First-principles data

crystal	symmetry	functional	remark	formation energy from the elements [eV per atom]
HfN$_3$Ti$_2$	I4/mmm	PBE	doubtful: it includes the strain energy of another functional's geometry	-1.81